Relaxed structures from a DFT study of interstitial Zn at the Ga core of the Lomer edge dislocation in GaAs (F-43m)

They can include metastable forms and reference structures, such as a clean host or a free molecule. Learned potentials proposed many of the starting structures, and made any amorphous part.

The defect in the dipole's cell (As280Ga280Zn), relaxed in r2SCAN:
561
Lattice="19.9079 -20.1493 -2.0116 19.9108 20.1493 1.9971 0 0 16.0337" pbc="T T T"
Ga 19.953 -18.003 -0.008
As 22.046 -16.565 -0.009
As 18.076 -16.512 -0.008
Ga 20.444 -12.252 -0.009
Ga 24.435 -12.283 -0.01
Ga 16.547 -12.145 -0.007
Ga 12.631 -11.981 -0.006
As 26.511 -10.879 -0.011
As 18.534 -10.758 -0.008
As 22.456 -10.814 -0.01
As 10.615 -10.677 -0.005
As 14.639 -10.683 -0.007
Ga 8.629 -6.682 -0.002
Ga 12.601 -6.682 -0.003
Ga 16.502 -6.57 -0.005
Ga 20.372 -6.481 -0.006
Ga 24.374 -6.462 -0.01
Ga 28.468 -6.373 -0.011
Ga 32.582 -6.373 -0.012
As 10.615 -5.375 0.002
As 6.723 -5.233 0.001
As 14.506 -5.231 -0.003
As 18.359 -5.045 -0.003
As 22.315 -5.024 -0.009
As 26.355 -4.972 -0.01
As 34.695 -4.972 -0.013
As 30.525 -4.849 -0.012
Ga 9.399 -1.23 0.013
Ga 11.831 -1.229 0.01
Ga 5.552 -0.822 -0.002
Ga 15.678 -0.821 -0.006
Ga 1.542 -0.742 -0.001
Ga 19.689 -0.742 -0.009
Ga 23.725 -0.697 -0.009
Ga 37.325 -0.697 -0.014
Ga 27.815 -0.619 -0.011
Ga 33.235 -0.619 -0.013
As 19.556 -19.404 1.996
Ga 18.294 -15.096 1.996
Ga 22.261 -15.142 1.995
As 20.331 -13.674 1.996
As 24.349 -13.737 1.995
As 16.478 -13.521 1.998
Ga 18.534 -9.366 1.996
Ga 22.459 -9.37 1.995
Ga 26.496 -9.385 1.99
Ga 30.525 -9.394 1.991
Ga 10.615 -9.337 2
Ga 14.63 -9.339 1.998
As 8.604 -8.025 2.001
As 12.626 -8.025 1.999
As 16.581 -7.94 1.997
As 20.475 -7.905 1.996
As 24.461 -7.923 1.992
As 28.51 -7.869 1.992
Ga 10.615 -4.034 2
Ga 6.84 -3.866 2.001
Ga 14.391 -3.866 1.999
Ga 18.161 -3.626 1.997
Ga 22.128 -3.594 1.995
Ga 26.219 -3.517 1.993
Ga 34.831 -3.517 1.991
Ga 30.526 -3.357 1.992
As 8.79 -2.519 2.001
As 12.441 -2.519 1.998
As 5.119 -2.215 2.002
As 16.111 -2.214 1.998
As 20.046 -2.146 1.996
As 24.056 -2.116 1.995
As 36.993 -2.116 1.99
As 28.221 -2.02 1.993
As 32.829 -2.02 1.992
Ga 8.187 1.913 2.001
Ga 13.044 1.914 1.999
Ga 4.058 2.1 2.003
Ga 17.174 2.101 1.996
Ga 21.188 2.146 1.996
Ga 25.126 2.206 1.995
Ga 35.926 2.207 1.99
Ga 28.791 2.681 1.993
Ga 32.259 2.681 1.992
As 10.616 3.112 2
As 6.244 3.47 2.001
As 14.988 3.471 1.998
As 19.093 3.584 1.997
As 23.064 3.637 1.996
As 26.768 3.932 1.994
As 34.282 3.932 1.991
As 30.525 4.277 1.992
Ga 8.601 7.723 2
Ga 12.633 7.724 1.999
Ga 16.706 7.866 1.998
Ga 20.698 7.898 1.996
Ga 24.594 8.004 1.994
Ga 28.51 8.168 1.993
As 10.617 9.249 2
As 14.63 9.271 1.999
As 18.685 9.335 1.997
As 22.607 9.392 1.995
As 26.501 9.466 1.994
Ga 24.639 13.579 1.997
Ga 16.768 13.687 1.999
Ga 20.769 13.668 1.998
As 18.826 15.126 1.998
As 22.781 15.104 2
Ga 19.952 -18.003 4.001
As 22.046 -16.565 4
As 18.075 -16.512 4.001
Ga 20.443 -12.252 4.001
Ga 24.436 -12.284 4
Ga 16.547 -12.145 4.002
Ga 12.631 -11.981 4.003
As 26.505 -10.87 3.993
As 18.534 -10.758 4.001
As 22.456 -10.815 4
As 10.615 -10.677 4.004
As 14.639 -10.683 4.003
Ga 8.629 -6.682 4.003
Ga 12.601 -6.682 4.001
Ga 16.503 -6.57 3.999
Ga 20.372 -6.48 3.998
Ga 24.377 -6.465 3.997
Ga 28.468 -6.374 3.996
Ga 32.582 -6.374 3.995
As 10.615 -5.375 3.998
As 6.724 -5.231 4.002
As 14.507 -5.232 3.999
As 18.36 -5.044 3.997
As 22.317 -5.026 3.999
As 26.356 -4.972 3.997
As 34.694 -4.972 3.995
As 30.525 -4.851 3.996
Ga 9.4 -1.229 3.989
Ga 11.831 -1.23 3.987
Ga 5.552 -0.822 4.005
Ga 15.678 -0.821 4.001
Ga 1.542 -0.742 4.008
Ga 19.689 -0.742 4.001
Ga 23.726 -0.697 3.999
Ga 37.325 -0.697 3.994
Ga 27.815 -0.619 3.997
Ga 33.235 -0.619 3.996
As 7.749 0.532 4.004
As 13.48 0.533 4.002
As 3.678 0.696 4.007
As 17.552 0.697 4
As 21.583 0.745 4
As 25.62 0.819 3.999
As 35.432 0.82 3.994
As 29.281 1.344 3.997
As 31.769 1.344 3.996
Ga 10.616 4.638 4.005
Ga 6.407 4.913 4.006
Ga 14.825 4.913 4.003
Ga 18.88 5.008 4.001
Ga 22.847 5.052 4
Ga 26.678 5.304 3.998
Ga 34.373 5.304 3.995
Ga 30.526 5.576 3.997
As 8.582 6.221 4.005
As 12.65 6.221 4.004
As 16.791 6.412 4.003
As 20.809 6.475 4.001
As 24.662 6.628 3.999
As 28.515 6.835 3.998
As 32.536 6.835 3.996
Ga 14.645 10.764 4
Ga 18.683 10.779 4.001
Ga 22.607 10.784 4
Ga 26.511 10.81 3.999
As 16.68 12.226 4.001
As 20.666 12.244 4
As 24.56 12.209 4
As 12.631 12.28 4.002
Ga 22.98 16.522 4
Ga 19.014 16.556 4.002
As 21.095 18.003 4.001
As 19.555 -19.405 6.004
Ga 18.294 -15.096 6.005
Ga 22.262 -15.142 6.005
As 20.332 -13.674 6.005
As 24.351 -13.74 6.005
As 16.478 -13.521 6.007
Ga 18.533 -9.364 6.005
Ga 22.457 -9.367 6.003
Ga 26.498 -9.385 6
Ga 30.525 -9.394 5.999
Ga 10.615 -9.335 6.008
Ga 14.629 -9.337 6.006
As 8.605 -8.021 6.008
As 12.625 -8.021 6.006
As 16.58 -7.937 6.005
As 20.472 -7.902 6.004
As 24.462 -7.924 6.002
As 28.51 -7.869 6
Ga 10.615 -4.041 5.996
Ga 6.835 -3.87 6.004
Ga 14.397 -3.871 6.001
Ga 18.168 -3.636 6
Ga 22.129 -3.595 6.003
Ga 26.22 -3.518 6.002
Ga 34.831 -3.518 5.999
Ga 30.525 -3.358 6.001
As 8.79 -2.525 5.979
As 12.441 -2.527 5.976
As 5.108 -2.226 5.999
As 16.122 -2.225 5.996
As 20.047 -2.149 6.004
As 24.057 -2.117 6.003
As 36.992 -2.116 5.998
As 28.221 -2.021 6.001
As 32.829 -2.021 6
Ga 8.188 1.916 6.005
Ga 13.042 1.917 6.003
Ga 4.056 2.098 6.012
Ga 17.175 2.099 6.005
Ga 21.188 2.146 6.004
Ga 25.126 2.206 6.004
Ga 35.926 2.207 5.998
Ga 28.791 2.681 6.002
Ga 32.259 2.681 6
As 10.616 3.132 6.024
As 6.243 3.47 6.012
As 14.988 3.469 6.008
As 19.093 3.584 6.006
As 23.065 3.637 6.005
As 26.768 3.932 6.002
As 34.282 3.932 6
As 30.525 4.277 6.001
Ga 8.591 7.738 6.001
Ga 12.642 7.739 6
Ga 16.706 7.865 6.008
Ga 20.698 7.897 6.006
Ga 24.594 8.004 6.004
Ga 28.51 8.168 6.002
As 10.616 9.252 6.005
As 14.636 9.28 6.003
As 18.685 9.335 6.007
As 22.607 9.392 6.005
As 26.501 9.466 6.003
Ga 24.639 13.579 6.001
Ga 16.766 13.684 6.006
Ga 20.769 13.668 6.003
As 18.824 15.124 6.005
As 22.781 15.104 5.999
Ga 19.955 -18.005 8.009
As 22.052 -16.569 8.008
As 18.078 -16.513 8.009
Ga 20.442 -12.251 8.009
Ga 24.434 -12.282 8.007
Ga 16.546 -12.144 8.01
Ga 12.631 -11.98 8.011
As 26.507 -10.872 8.006
As 18.533 -10.756 8.01
As 22.455 -10.813 8.007
As 10.615 -10.676 8.012
As 14.639 -10.681 8.011
Ga 8.632 -6.68 8.012
Ga 12.598 -6.68 8.01
Ga 16.502 -6.569 8.009
Ga 20.371 -6.479 8.009
Ga 24.376 -6.465 8.006
Ga 28.468 -6.374 8.005
Ga 32.582 -6.374 8.005
As 10.615 -5.367 8.005
As 6.725 -5.23 8.009
As 14.505 -5.23 8.007
As 18.358 -5.042 8.009
As 22.317 -5.025 8.007
As 26.356 -4.972 8.006
As 34.694 -4.972 8.004
As 30.525 -4.851 8.005
Ga 9.373 -1.269 8.001
Ga 11.858 -1.27 7.999
Ga 5.532 -0.841 7.999
Ga 15.697 -0.84 7.996
Ga 1.54 -0.743 8.015
Ga 19.691 -0.743 8.008
Ga 23.727 -0.698 8.007
Ga 37.324 -0.698 8.002
Ga 27.816 -0.62 8.006
Ga 33.234 -0.62 8.004
As 7.723 0.508 7.991
As 13.505 0.51 7.989
As 3.675 0.694 8.016
As 17.556 0.695 8.009
As 21.584 0.745 8.008
As 25.62 0.818 8.008
As 35.431 0.819 8.003
As 29.281 1.344 8.006
As 31.769 1.344 8.004
Ga 10.617 4.713 8.005
Ga 6.411 4.91 8.018
Ga 14.822 4.911 8.014
Ga 18.879 5.007 8.011
Ga 22.847 5.052 8.009
Ga 26.678 5.304 8.007
Ga 34.373 5.304 8.004
Ga 30.526 5.576 8.005
As 8.568 6.248 8.003
As 12.665 6.249 8.002
As 16.789 6.41 8.013
As 20.809 6.474 8.01
As 24.662 6.628 8.008
As 28.515 6.835 8.007
As 32.536 6.835 8.005
Ga 14.644 10.764 8.011
Ga 18.685 10.782 8.01
Ga 22.608 10.786 8.008
Ga 26.513 10.812 8.007
As 16.68 12.226 8.011
As 20.669 12.247 8.009
As 24.561 12.212 8.007
As 12.631 12.281 8.011
Ga 22.974 16.512 8.003
Ga 19.013 16.555 8.01
As 21.094 18 8.008
As 19.555 -19.405 10.013
Ga 18.294 -15.096 10.013
Ga 22.262 -15.142 10.01
As 20.332 -13.674 10.012
As 24.351 -13.739 10.009
As 16.478 -13.521 10.014
Ga 18.532 -9.363 10.013
Ga 22.457 -9.367 10.012
Ga 26.498 -9.385 10.011
Ga 30.525 -9.394 10.011
Ga 10.615 -9.334 10.017
Ga 14.628 -9.335 10.015
As 8.606 -8.019 10.018
As 12.624 -8.019 10.015
As 16.579 -7.936 10.014
As 20.472 -7.902 10.013
As 24.462 -7.923 10.011
As 28.51 -7.869 10.01
Ga 10.617 -4.049 10.017
Ga 6.825 -3.878 10.018
Ga 14.406 -3.879 10.015
Ga 18.165 -3.631 10.013
Ga 22.13 -3.595 10.012
Ga 26.22 -3.518 10.01
Ga 34.831 -3.518 10.008
Ga 30.525 -3.358 10.009
As 8.786 -2.538 10.018
As 12.446 -2.538 10.016
As 5.113 -2.218 10.019
As 16.117 -2.218 10.014
As 20.048 -2.148 10.013
As 24.057 -2.117 10.012
As 36.992 -2.116 10.007
As 28.221 -2.021 10.01
As 32.829 -2.021 10.009
Zn 10.612 0.273 10.017
Ga 8.199 1.855 10.018
Ga 13.034 1.859 10.016
Ga 4.068 2.097 10.02
Ga 17.164 2.098 10.013
Ga 21.185 2.145 10.013
Ga 25.125 2.206 10.012
Ga 35.927 2.206 10.007
Ga 28.791 2.681 10.01
Ga 32.259 2.68 10.009
As 10.616 3.227 10.017
As 6.266 3.453 10.018
As 14.967 3.454 10.015
As 19.088 3.58 10.014
As 23.063 3.636 10.013
As 26.768 3.931 10.011
As 34.283 3.931 10.008
As 30.525 4.277 10.009
Ga 8.596 7.738 10.017
Ga 12.638 7.738 10.016
Ga 16.707 7.867 10.015
Ga 20.699 7.899 10.013
Ga 24.594 8.006 10.012
Ga 28.51 8.169 10.01
As 10.617 9.255 10.017
As 14.634 9.278 10.016
As 18.686 9.336 10.014
As 22.608 9.393 10.012
As 26.502 9.468 10.012
Ga 24.64 13.581 10.01
Ga 16.766 13.684 10.015
Ga 20.77 13.67 10.013
As 18.824 15.124 10.014
As 22.783 15.107 10.012
Ga 19.952 -18.003 12.017
As 22.047 -16.565 12.015
As 18.076 -16.512 12.017
Ga 20.442 -12.251 12.016
Ga 24.435 -12.284 12.014
Ga 16.546 -12.144 12.018
Ga 12.631 -11.98 12.019
As 26.505 -10.87 12.018
As 18.533 -10.757 12.017
As 22.455 -10.814 12.015
As 10.615 -10.676 12.021
As 14.639 -10.681 12.018
Ga 8.632 -6.68 12.023
Ga 12.599 -6.68 12.021
Ga 16.502 -6.569 12.02
Ga 20.371 -6.479 12.017
Ga 24.377 -6.465 12.015
Ga 28.468 -6.374 12.015
Ga 32.582 -6.374 12.014
As 10.615 -5.367 12.028
As 6.725 -5.229 12.027
As 14.505 -5.231 12.024
As 18.358 -5.042 12.018
As 22.317 -5.025 12.016
As 26.355 -4.972 12.015
As 34.694 -4.972 12.013
As 30.525 -4.851 12.014
Ga 9.371 -1.271 12.035
Ga 11.857 -1.267 12.031
Ga 5.532 -0.841 12.038
Ga 15.698 -0.84 12.033
Ga 1.54 -0.743 12.025
Ga 19.69 -0.743 12.017
Ga 23.726 -0.698 12.016
Ga 37.324 -0.698 12.011
Ga 27.815 -0.62 12.014
Ga 33.235 -0.619 12.013
As 7.724 0.508 12.044
As 13.506 0.51 12.042
As 3.675 0.694 12.024
As 17.555 0.696 12.017
As 21.584 0.745 12.017
As 25.62 0.819 12.016
As 35.431 0.819 12.011
As 29.281 1.343 12.014
As 31.769 1.343 12.013
Ga 10.617 4.713 12.028
Ga 6.41 4.91 12.019
Ga 14.822 4.911 12.016
Ga 18.879 5.007 12.016
Ga 22.847 5.052 12.016
Ga 26.678 5.304 12.015
Ga 34.373 5.304 12.012
Ga 30.526 5.576 12.013
As 8.568 6.248 12.031
As 12.665 6.25 12.03
As 16.79 6.41 12.017
As 20.809 6.475 12.017
As 24.663 6.628 12.015
As 28.515 6.835 12.014
As 32.536 6.835 12.013
Ga 14.644 10.764 12.021
Ga 18.685 10.781 12.018
Ga 22.609 10.787 12.017
Ga 26.514 10.814 12.015
As 16.68 12.226 12.02
As 20.669 12.247 12.017
As 24.563 12.214 12.016
As 12.631 12.28 12.021
Ga 22.977 16.518 12.017
Ga 19.012 16.554 12.019
As 21.093 18.001 12.017
As 19.556 -19.404 14.021
Ga 18.294 -15.096 14.021
Ga 22.261 -15.142 14.02
As 20.331 -13.674 14.02
As 24.349 -13.737 14.019
As 16.478 -13.521 14.022
Ga 18.533 -9.364 14.022
Ga 22.457 -9.367 14.02
Ga 26.496 -9.385 14.021
Ga 30.525 -9.394 14.018
Ga 10.615 -9.335 14.025
Ga 14.629 -9.337 14.023
As 8.605 -8.021 14.027
As 12.625 -8.021 14.025
As 16.58 -7.937 14.024
As 20.472 -7.902 14.021
As 24.461 -7.923 14.021
As 28.51 -7.869 14.019
Ga 10.617 -4.041 14.037
Ga 6.835 -3.87 14.033
Ga 14.395 -3.87 14.028
Ga 18.167 -3.636 14.027
Ga 22.128 -3.594 14.02
Ga 26.219 -3.517 14.019
Ga 34.831 -3.517 14.017
Ga 30.525 -3.357 14.018
As 5.108 -2.226 14.037
As 16.121 -2.226 14.033
As 20.046 -2.148 14.021
As 24.057 -2.117 14.021
As 36.993 -2.116 14.015
As 28.221 -2.02 14.019
As 32.829 -2.02 14.017
Ga 8.189 1.917 14.03
Ga 13.043 1.917 14.028
Ga 4.057 2.098 14.028
Ga 17.175 2.099 14.021
Ga 21.188 2.146 14.021
Ga 25.126 2.206 14.02
Ga 35.926 2.207 14.015
Ga 28.791 2.681 14.018
Ga 32.259 2.681 14.017
As 10.616 3.133 14.01
As 6.244 3.469 14.025
As 14.988 3.47 14.021
As 19.094 3.584 14.021
As 23.065 3.637 14.021
As 26.768 3.931 14.019
As 34.282 3.931 14.016
As 30.525 4.277 14.018
Ga 8.591 7.738 14.033
Ga 12.643 7.739 14.032
Ga 16.706 7.866 14.022
Ga 20.699 7.898 14.021
Ga 24.594 8.005 14.019
Ga 28.51 8.169 14.018
As 10.617 9.252 14.028
As 14.636 9.28 14.029
As 18.686 9.335 14.022
As 22.608 9.393 14.02
As 26.502 9.468 14.019
Ga 24.64 13.581 14.021
Ga 16.766 13.684 14.024
Ga 20.77 13.67 14.021
As 18.825 15.124 14.023
As 22.783 15.107 14.021
As 8.791 -2.527 14.058
As 12.44 -2.524 14.053
As 7.749 0.532 16.031
As 13.48 0.533 16.03
As 3.678 0.696 16.033
As 17.552 0.697 16.026
As 21.583 0.745 16.025
As 25.62 0.819 16.024
As 35.431 0.82 16.019
As 29.281 1.344 16.023
As 31.769 1.344 16.021
Ga 10.616 4.638 16.028
Ga 6.407 4.913 16.03
Ga 14.825 4.913 16.027
Ga 18.88 5.008 16.026
Ga 22.847 5.052 16.025
Ga 26.678 5.304 16.023
Ga 34.373 5.304 16.02
Ga 30.526 5.576 16.022
As 8.582 6.221 16.029
As 12.65 6.221 16.028
As 16.791 6.412 16.026
As 20.81 6.475 16.025
As 24.663 6.628 16.023
As 28.515 6.835 16.022
As 32.536 6.835 16.021
Ga 14.646 10.765 16.031
Ga 18.685 10.781 16.026
Ga 22.609 10.786 16.025
Ga 26.512 10.812 16.024
As 16.681 12.227 16.03
As 20.668 12.247 16.026
As 24.561 12.212 16.025
As 12.631 12.28 16.03
Ga 22.974 16.512 16.03
Ga 19.013 16.556 16.027
As 21.095 18.001 16.026
